DFT results

[GGA-PBE] LiCuSn (P63/mmc): D_calc = 6.07 g/cm³, energy above the convex hull of competing phases = 36 meV per atom, cohesive energy = 2.99 eV/atom, N(EF) = 0.28 per eV per atom
[r²SCAN] Cd2Mg4Y2Te (I4/mmm): D_calc = 4.79 g/cm³, energy above the convex hull of competing phases = 123 meV per atom, cohesive energy = 2.55 eV/atom, N(EF) = 0.42 per eV per atom
[r²SCAN] BeMgSi (P4/nmm): D_calc = 2.28 g/cm³, energy above the convex hull of competing phases = 108 meV per atom, cohesive energy = 3.39 eV/atom, N(EF) = 0.18 per eV per atom
[r2SCAN+rVV10] Cs2NaBP2 (C2/m): D_calc = 3.21 g/cm³, energy above the convex hull of competing phases = -8 meV per atom, cohesive energy = 3.24 eV/atom
[r²SCAN] SnGa8K3 (I-4m2): D_calc = 4.32 g/cm³, energy above the convex hull of competing phases = 73 meV per atom, cohesive energy = 2.55 eV/atom, N(EF) = 0.37 per eV per atom
[r2SCAN+rVV10] Rb3InO3 (P63/m): D_calc = 4.13 g/cm³, energy above the convex hull of competing phases = 153 meV per atom, cohesive energy = 3.38 eV/atom
[r²SCAN] Ga3InCu (I4mm): D_calc = 7.21 g/cm³, energy above the convex hull of competing phases = 62 meV per atom, cohesive energy = 2.96 eV/atom, N(EF) = 0.26 per eV per atom
[GGA-PBE] ThB2C (Pmma): D_calc = 8.93 g/cm³, energy above the convex hull of competing phases = 14 meV per atom, cohesive energy = 7.17 eV/atom, N(EF) = 0.21 per eV per atom